Computed values

hydroxyl-covered hexagonal La2O3(0001) bearing 10.0 OH groups per square nanometer, Zr atom (in C4H12N2Zr; bonded to 2 N, and to 3 O of the surface) of the adsorbed product of the step O-H* + O-Zr(NMe2)3* → (O)2Zr(NMe2)2* + HNMe2 (earlier: Zr(NMe2)4 binds at O-H and loses NMe2 as HNMe2), 0.83 nm⁻² coverage by r²SCAN on r²SCAN+rVV10 geometries (remark: one of several forms of this termination; the surface is metastable, as it has a lower form; the product may have lower forms) -> initial-state Bader charge of Zr (no core hole) 2.47 e
the aqueous oxidation of the Si-Ge bond of SiH2(GeH3)-GeH3 (a cluster model of SiGe) by HOCl, 3 further explicit waters, etchant at 1 mol/L, one-step oxidation by ωB97M-V/SMD//B3LYP-D4 (remark: this method missed its lab check) -> ΔEel(separated reactants → reactant complex) -23.9 kJ/mol, electronic energy of the transition state relative to the separated reactants (Si-O forms, Ge-O forms, Si-Ge breaks, O-Cl breaks and H transfer) 55.1 kJ/mol, product complex (PC) electronic energy relative to infinitely separated reactants -401.5 kJ/mol
hydroxylated α-Al2O3(0001), with 15.3 bridging OH per nm², reaction O-H* + (O)2SiH2* → (O)3SiH* + H2 (later ligand exchange; following O-H* + SiH2Cl2 → O-SiH2Cl* + HCl and then O-H* + O-SiH2Cl* → (O)2SiH2* + HCl; the grafted Si is bonded to two O of the surface), 1.37 nm² surface cell by r²SCAN+rVV10 (remark: not checked against measurements) -> energy of reaction including desorption of the gaseous product -0.22 eV, energy change to the adsorbed products, before desorption -0.29 eV, gaseous product desorption energy 0.07 eV
non-crystalline In-Ga oxide of metal composition In:Ga = 1:2, In atom (bonded to 4 O; to 5 O without the defect; 2.73 Å from the defect) at an O vacancy holding one H (charge +1; as H on metal; the missing O was bonded to 2 In and 1 Ga; nearest metals Ga at 1.9 Å, In at 2.7 Å, Ga at 3.0 Å, Ga at 3.2 Å and In at 3.2 Å) by r²SCAN (remark: not checked against measurements; a learned potential made the glass; without the cell's charged background, about 0.2 eV higher per unit of positive charge; with the core hole its sign may differ) -> In 1s BE shift (initial state only) vs. mean In BE of the defect-free film 0.26 eV, initial-state ΔBE(In 1s) vs. the same atom without the defect 0.42 eV
clean Mo(211) surface after uptake of 8.3 N atoms/nm², surface unit cell of 0.97 nm² by r²SCAN+rVV10 (remark: a rebuilt layer, which a real surface needn't reach; from a provisional projection; r2SCAN+rVV10's magnetism here may be an artefact) -> mean ICOHP for N-Mo pairs where the added N binds to 3 Mo -5.45 eV, average N–Mo ICOBI of added N atoms coordinated to 3 Mo 0.83
(101) surface of α-cristobalite SiO2 with 4.9 chlorine atoms per square nanometer, etch step (*O)3SiCl + H2O(g) → (*O)2SiCl(OH) + *OH (H2O breaking the Si-O back bond), 1.63 nm² supercell by transition-state theory on HSE06-D3(BJ)//r²SCAN+rVV10 with a CCSD(T) cluster correction (remark: r2SCAN+rVV10 missed its lab check on barriers) -> log10 of the reaction rate per free site in s⁻¹ from the gas phase at 1 Torr and 25 °C -20.2, log10 of the reaction rate per free site in s⁻¹ from the gas phase at 1 Torr and 250 °C -10.6, log10 of the reaction rate per free site in s⁻¹ from the gas phase at 1 Torr and 600 °C -5.4, log10 k (k in s⁻¹, reaction from the adsorbed state, 25 °C) -13.3
monoclinic HfO2 in P21/c, complex of Y incorporated on the Hf sublattice and Cu at an interstitial site, charge +1, spin 1/2, about C1 symmetry, nucleus: Hf with 7 O at 2.05 to 2.20 Å and 1 Cu at 2.55 Å, 2.55 Å from the atom with the most spin by r²SCAN on HSE06 geometries (remark: hardly checked against measurements for such a metal; the isotropic part lacks core polarization) -> ¹⁷⁷Hf Fermi contact hyperfine interaction -5.95 MHz, ¹⁷⁷Hf anisotropic hyperfine parameter b (A∥ = a + 2b) -0.31 MHz
BN in F-43m, recoiling N atom, bonded to 4 B, 184-atom cell at 0 K, kicked along [1 0.08 0.09], 55° from pointing at a bonded neighbour, on a line that passes 0.5 Å from the N atom 3.6 Å ahead, one trajectory after a recoil of 29.7 eV by r²SCAN molecular dynamics -> final number of boron vacancies (V_B) 0.00, final number of nitrogen vacancies (V_N) 1, number of displaced atoms remaining (interstitial, off-site or antisite) 2, number of atoms that replaced another atom of the same element 0.00, final distance of the primary recoil atom from its original lattice site 3.0 Å